First-principles data

When an O vacancy (charge +1; the missing O was bonded to 2 In, 1 Ga and 1 Zn; nearest metals Ga at 1.8 Å, In at 2.2 Å, In at 2.6 Å, Zn at 2.7 Å and Ga at 3.7 Å) in amorphous mixed oxide of indium, gallium and zinc in the atomic proportions 3:1:2 is calculated with DFT (r2SCAN) (remark: not checked against measurements; a learned potential made the glass; it may ionize in a larger cell; this form is never the stable one in HSE06), the overall ESR hyperfine broadening from In, Ga and H nuclei (standard deviation σ) is 104.5 mT, the rms width of the whole ESR spectrum from In, Ga and H hyperfine coupling with the dominant nucleus omitted is 22.3 mT and the normalized participation ratio of the spin density (~170-atom cell) is 0.032.

When an O vacancy (charge +1; the missing O was bonded to 2 Ga and 1 Zn; nearest metals Ga at 1.7 Å, Ga at 1.7 Å, Zn at 2.2 Å, Zn at 2.7 Å and Zn at 3.6 Å) in a-Ga-Zn-O (cation ratio Ga:Zn = 1:2) is calculated with LAK on r2SCAN geometries (remark: not checked against measurements; a learned potential made the glass; this form is never the stable one in HSE06), the overall ESR hyperfine broadening from In, Ga and H nuclei (standard deviation σ) is 36.5 mT, the rms width of the whole ESR spectrum from In, Ga and H hyperfine coupling with the dominant nucleus omitted is 13.8 mT and the normalized participation ratio of the spin density (~160-atom cell) is 0.068.

We ran HSE06 on r2SCAN geometries on an O vacancy holding one H (charge 0; as H on metal; the missing O was bonded to 1 In, 1 Ga and 1 Zn; nearest metals Ga at 1.7 Å, In at 1.8 Å, Zn at 2.1 Å, Ga at 3.5 Å and Zn at 3.6 Å) in amorphous mixed oxide of indium, gallium and zinc in the atomic proportions 1:4:1 (remark: not checked against measurements; a learned potential made the glass; it may ionize in a larger cell; this form is never the stable one in HSE06) and found that its overall ESR hyperfine broadening from In, Ga and H nuclei (standard deviation σ) is 198.6 mT, its rms width of the whole ESR spectrum from In, Ga and H hyperfine coupling with the dominant nucleus omitted is 46.8 mT and its normalized participation ratio of the spin density (~170-atom cell) is 0.047.

When an O vacancy holding one H (charge 0; as H on metal; the missing O was bonded to 1 Ga and 3 Zn; nearest metals Ga at 1.9 Å, Zn at 2.4 Å, Zn at 2.6 Å, Ga at 2.8 Å and Zn at 2.9 Å) in a-Ga-Zn-O (cation ratio Ga:Zn = 1:1) is calculated with DFT (r2SCAN) (remark: not checked against measurements; a learned potential made the glass; this form is never the stable one in HSE06), the overall ESR hyperfine broadening from In, Ga and H nuclei (standard deviation σ) is 2.5 mT, the rms width of the whole ESR spectrum from In, Ga and H hyperfine coupling with the dominant nucleus omitted is 1.2 mT and the normalized participation ratio of the spin density (~160-atom cell) is 0.050.

We ran DFT (r2SCAN) on an O vacancy (charge +1; the missing O was bonded to 1 In, 2 Ga and 1 Zn; nearest metals Ga at 1.8 Å, In at 1.9 Å, Ga at 2.1 Å, Zn at 2.5 Å and Zn at 3.5 Å) in amorphous mixed oxide of indium, gallium and zinc in the atomic proportions 1:2:1 (remark: not checked against measurements; a learned potential made the glass; this form is never the stable one in HSE06) and found that its overall ESR hyperfine broadening from In, Ga and H nuclei (standard deviation σ) is 124.0 mT, its rms width of the whole ESR spectrum from In, Ga and H hyperfine coupling with the dominant nucleus omitted is 40.5 mT and its normalized participation ratio of the spin density (~170-atom cell) is 0.052.

When an O vacancy (charge +1; the missing O was bonded to 2 In and 1 Zn; nearest metals In at 2.0 Å, In at 2.1 Å, Zn at 2.3 Å, Zn at 2.9 Å and Ga at 3.6 Å) in amorphous mixed oxide of indium, gallium and zinc in the atomic proportions 2:1:2 is calculated with LAK on r2SCAN geometries (remark: not checked against measurements; a learned potential made the glass; it may ionize in a larger cell; this form is never the stable one in HSE06), the overall ESR hyperfine broadening from In, Ga and H nuclei (standard deviation σ) is 192.1 mT, the rms width of the whole ESR spectrum from In, Ga and H hyperfine coupling with the dominant nucleus omitted is 68.4 mT and the normalized participation ratio of the spin density (~160-atom cell) is 0.091.

We ran DFT (r2SCAN) on an O vacancy (charge +1; the missing O was bonded to 3 In and 1 Zn; nearest metals In at 1.9 Å, Zn at 2.2 Å, In at 2.3 Å, In at 2.4 Å and Ga at 3.3 Å) in amorphous mixed oxide of indium, gallium and zinc in the atomic proportions 2:1:1 (remark: not checked against measurements; a learned potential made the glass; this form is never the stable one in HSE06) and found that its overall ESR hyperfine broadening from In, Ga and H nuclei (standard deviation σ) is 295.4 mT, its rms width of the whole ESR spectrum from In, Ga and H hyperfine coupling with the dominant nucleus omitted is 56.4 mT and its normalized participation ratio of the spin density (~170-atom cell) is 0.050.

We ran DFT (r2SCAN) on an O vacancy (charge +1; the missing O was bonded to 1 In and 3 Zn; nearest metals In at 1.6 Å, Zn at 1.9 Å, Zn at 2.3 Å, Zn at 2.4 Å and Ga at 3.6 Å) in amorphous phase of InGaZnO₄ (270 K/ps quench) (remark: not checked against measurements; a learned potential made the glass; this form is never the stable one in HSE06) and found that its overall ESR hyperfine broadening from In, Ga and H nuclei (standard deviation σ) is 215.0 mT, its rms width of the whole ESR spectrum from In, Ga and H hyperfine coupling with the dominant nucleus omitted is 3.3 mT and its normalized participation ratio of the spin density (~170-atom cell) is 0.058.

We ran LAK on r2SCAN geometries on an O vacancy holding one H (charge 0; as H on metal; the missing O was bonded to 2 Ga and 1 Zn; nearest metals Ga at 1.9 Å, Ga at 2.0 Å, Zn at 2.1 Å, Ga at 2.6 Å and Zn at 3.1 Å) in a-Ga-Zn-O (cation ratio Ga:Zn = 2:1) (remark: not checked against measurements; a learned potential made the glass; this form is never the stable one in HSE06) and found that its overall ESR hyperfine broadening from In, Ga and H nuclei (standard deviation σ) is 88.2 mT, its rms width of the whole ESR spectrum from In, Ga and H hyperfine coupling with the dominant nucleus omitted is 5.4 mT and its normalized participation ratio of the spin density (~170-atom cell) is 0.037.

When an O vacancy (charge +1; the missing O was bonded to 1 In, 1 Ga and 1 Zn; nearest metals Ga at 1.8 Å, Zn at 2.1 Å, In at 2.4 Å, Zn at 3.3 Å and Zn at 3.8 Å) in amorphous In-Ga-Zn oxide (In:Ga:Zn = 5:1:6) is calculated with LAK on r2SCAN geometries (remark: not checked against measurements; a learned potential made the glass; it may ionize in a larger cell; this form is never the stable one in HSE06), the overall ESR hyperfine broadening from In, Ga and H nuclei (standard deviation σ) is 97.3 mT, the rms width of the whole ESR spectrum from In, Ga and H hyperfine coupling with the dominant nucleus omitted is 7.4 mT and the normalized participation ratio of the spin density (~160-atom cell) is 0.038.

We ran HSE06 on r2SCAN geometries on an O vacancy holding one H (charge 0; as H on metal; the missing O was bonded to 2 In and 2 Zn; nearest metals In at 2.0 Å, Zn at 2.1 Å, In at 2.2 Å, Zn at 2.3 Å and Zn at 3.0 Å) in amorphous In-Zn oxide (In:Zn = 1:1) (remark: not checked against measurements; a learned potential made the glass; it may ionize in a larger cell; this form is never the stable one in HSE06) and found that its overall ESR hyperfine broadening from In, Ga and H nuclei (standard deviation σ) is 219.7 mT, its rms width of the whole ESR spectrum from In, Ga and H hyperfine coupling with the dominant nucleus omitted is 18.1 mT and its normalized participation ratio of the spin density (~160-atom cell) is 0.057.

When an O vacancy holding one H (charge 0; as H on metal; the missing O was bonded to 4 In; nearest metals In at 2.0 Å, In at 2.2 Å, In at 2.2 Å, In at 2.7 Å and Zn at 3.6 Å) in a-In-Zn-O (cation ratio In:Zn = 2:1) is calculated with DFT (r2SCAN) (remark: not checked against measurements; a learned potential made the glass; it may ionize in a larger cell; this form is never the stable one in HSE06), the overall ESR hyperfine broadening from In, Ga and H nuclei (standard deviation σ) is 242.0 mT, the rms width of the whole ESR spectrum from In, Ga and H hyperfine coupling with the dominant nucleus omitted is 123.5 mT and the normalized participation ratio of the spin density (~170-atom cell) is 0.073.

We ran HSE06 on r2SCAN geometries on an O vacancy (charge +1; the missing O was bonded to 1 In and 3 Zn; nearest metals Zn at 1.7 Å, Zn at 1.7 Å, Zn at 1.9 Å, In at 2.4 Å and Ga at 3.6 Å) in amorphous In-Ga-Zn oxide (In:Ga:Zn = 1:1:4) (remark: not checked against measurements; a learned potential made the glass; this form is never the stable one in HSE06) and found that its overall ESR hyperfine broadening from In, Ga and H nuclei (standard deviation σ) is 7.0 mT, its rms width of the whole ESR spectrum from In, Ga and H hyperfine coupling with the dominant nucleus omitted is 5.3 mT and its normalized participation ratio of the spin density (~160-atom cell) is 0.067.

We ran LAK on r2SCAN geometries on interstitial H (charge 0; as H on metal; nearest metals Zn at 1.7 Å, Ga at 1.9 Å, In at 2.9 Å, Ga at 3.1 Å and In at 3.1 Å) in amorphous mixed oxide of indium, gallium and zinc in the atomic proportions 2:2:1 (remark: not checked against measurements; a learned potential made the glass; the structure isn't a minimum in HSE06; this form is never the stable one in HSE06) and found that its overall ESR hyperfine broadening from In, Ga and H nuclei (standard deviation σ) is 13.6 mT, its rms width of the whole ESR spectrum from In, Ga and H hyperfine coupling with the dominant nucleus omitted is 7.6 mT and its normalized participation ratio of the spin density (~170-atom cell) is 0.051.

When an O vacancy (charge +1; the missing O was bonded to 3 Ga; nearest metals Ga at 1.7 Å, Ga at 1.8 Å, Ga at 2.3 Å, Ga at 3.4 Å and Ga at 3.4 Å) in a-Ga-Zn-O (cation ratio Ga:Zn = 5:1) is calculated with LAK on r2SCAN geometries (remark: not checked against measurements; a learned potential made the glass; this form is never the stable one in HSE06), the overall ESR hyperfine broadening from In, Ga and H nuclei (standard deviation σ) is 85.7 mT, the rms width of the whole ESR spectrum from In, Ga and H hyperfine coupling with the dominant nucleus omitted is 12.7 mT and the normalized participation ratio of the spin density (~170-atom cell) is 0.038.

We ran DFT (r2SCAN) on interstitial H (charge 0; as H on metal; nearest metals Zn at 1.7 Å, Zn at 1.8 Å, In at 2.8 Å, Zn at 2.9 Å and Zn at 3.3 Å) in amorphous In-Zn oxide (In:Zn = 1:2) (remark: not checked against measurements; a learned potential made the glass; the structure isn't a minimum in HSE06; this form is never the stable one in HSE06) and found that its overall ESR hyperfine broadening from In, Ga and H nuclei (standard deviation σ) is 12.6 mT, its rms width of the whole ESR spectrum from In, Ga and H hyperfine coupling with the dominant nucleus omitted is 8.5 mT and its normalized participation ratio of the spin density (~160-atom cell) is 0.055.

We ran LAK on r2SCAN geometries on an O vacancy (charge +1; the missing O was bonded to 2 Ga and 1 Zn; nearest metals Ga at 1.4 Å, Ga at 1.7 Å, Zn at 2.6 Å, Zn at 3.1 Å and Zn at 3.2 Å) in a-Ga-Zn-O (cation ratio Ga:Zn = 1:5) (remark: not checked against measurements; a learned potential made the glass; the structure isn't a minimum in HSE06; this form is never the stable one in HSE06) and found that its overall ESR hyperfine broadening from In, Ga and H nuclei (standard deviation σ) is 40.7 mT, its rms width of the whole ESR spectrum from In, Ga and H hyperfine coupling with the dominant nucleus omitted is 25.5 mT and its normalized participation ratio of the spin density (~150-atom cell) is 0.060.

We ran DFT (r2SCAN) on an O vacancy holding one H (charge 0; as H on metal; the missing O was bonded to 3 Ga; nearest metals Ga at 1.6 Å, Ga at 1.9 Å, Ga at 2.3 Å, Ga at 3.4 Å and Ga at 3.6 Å) in a-In-Ga-O (cation ratio In:Ga = 1:5) (remark: not checked against measurements; a learned potential made the glass; this form is never the stable one in HSE06) and found that its overall ESR hyperfine broadening from In, Ga and H nuclei (standard deviation σ) is 127.2 mT, its rms width of the whole ESR spectrum from In, Ga and H hyperfine coupling with the dominant nucleus omitted is 10.1 mT and its normalized participation ratio of the spin density (~180-atom cell) is 0.023.

When an O vacancy (charge +1; the missing O was bonded to 1 In, 1 Ga and 1 Zn; nearest metals In at 2.2 Å, Ga at 2.5 Å, Zn at 2.6 Å, Zn at 2.7 Å and In at 3.4 Å) in amorphous mixed oxide of indium, gallium and zinc in the atomic proportions 3:2:1 is calculated with DFT (r2SCAN) (remark: not checked against measurements; a learned potential made the glass; it may ionize in a larger cell; this form is never the stable one in HSE06), the overall ESR hyperfine broadening from In, Ga and H nuclei (standard deviation σ) is 357.3 mT, the rms width of the whole ESR spectrum from In, Ga and H hyperfine coupling with the dominant nucleus omitted is 74.4 mT and the normalized participation ratio of the spin density (~170-atom cell) is 0.105.

When an O vacancy holding two H (charge +1; as H2; the missing O was bonded to 4 Ga; nearest metals Ga at 1.9 Å, Ga at 2.2 Å, Ga at 2.3 Å, Ga at 2.3 Å and Ga at 3.3 Å) in a-In-Ga-O (cation ratio In:Ga = 1:2) is calculated with HSE06 on r2SCAN geometries (remark: not checked against measurements; a learned potential made the glass; this form is never the stable one in HSE06), the overall ESR hyperfine broadening from In, Ga and H nuclei (standard deviation σ) is 71.6 mT, the rms width of the whole ESR spectrum from In, Ga and H hyperfine coupling with the dominant nucleus omitted is 13.5 mT and the normalized participation ratio of the spin density (~180-atom cell) is 0.039.

When interstitial H (charge 0; as H on metal; nearest metals Zn at 1.7 Å, Zn at 1.8 Å, Zn at 2.8 Å, Zn at 2.9 Å and In at 2.9 Å) in a-In-Zn-O (cation ratio In:Zn = 1:3) is calculated with HSE06 on r2SCAN geometries (remark: not checked against measurements; a learned potential made the glass; the structure isn't a minimum in HSE06; this form is never the stable one in HSE06), the overall ESR hyperfine broadening from In, Ga and H nuclei (standard deviation σ) is 16.4 mT, the rms width of the whole ESR spectrum from In, Ga and H hyperfine coupling with the dominant nucleus omitted is 5.2 mT and the normalized participation ratio of the spin density (~150-atom cell) is 0.043.

We ran HSE06 on r2SCAN geometries on interstitial H (charge 0; as H on metal; nearest metals Zn at 1.7 Å, In at 2.5 Å, In at 2.7 Å, Zn at 2.9 Å and In at 3.1 Å) in amorphous mixed oxide of indium, gallium and zinc in the atomic proportions 4:1:1 (remark: not checked against measurements; a learned potential made the glass; the structure isn't a minimum in HSE06; this form is never the stable one in HSE06) and found that its overall ESR hyperfine broadening from In, Ga and H nuclei (standard deviation σ) is 22.5 mT, its rms width of the whole ESR spectrum from In, Ga and H hyperfine coupling with the dominant nucleus omitted is 14.3 mT and its normalized participation ratio of the spin density (~170-atom cell) is 0.027.

We ran HSE06 on r2SCAN geometries on an O vacancy holding one H (charge 0; with one electron trapped on metals) in amorphous In-Ga-Zn oxide (In:Ga:Zn = 2:1:3) (remark: not checked against measurements; a learned potential made the glass; such forms are almost never the stable ones; most sites may ionize in a larger cell) and found that its mean overall electron spin resonance rms line width due to In, Ga and H hyperfine structure across 6 sites is 276.7 mT, its smallest overall electron spin resonance rms line width due to In, Ga and H hyperfine structure among 6 sites is 67.3 mT, its highest root-mean-square width of the overall ESR hyperfine envelope from In, Ga and H nuclei among 6 sites is 563.8 mT and its site-to-site scatter (1σ, 6 sites) in the standard deviation of the entire EPR pattern arising from In, Ga and H hyperfine interactions is 171.4 mT.

When an O vacancy (charge +1; the missing O was bonded to 3 Ga; nearest metals Ga at 1.7 Å, Ga at 1.8 Å, Ga at 2.1 Å, Ga at 3.1 Å and Ga at 3.1 Å) in Ga₂O₃ (amorphous) is calculated with LAK on r2SCAN geometries (remark: not checked against measurements; a learned potential made the glass; this form is never the stable one in HSE06), the overall ESR hyperfine broadening from In, Ga and H nuclei (standard deviation σ) is 102.8 mT, the rms width of the whole ESR spectrum from In, Ga and H hyperfine coupling with the dominant nucleus omitted is 12.5 mT and the normalized participation ratio of the spin density (~180-atom cell) is 0.033.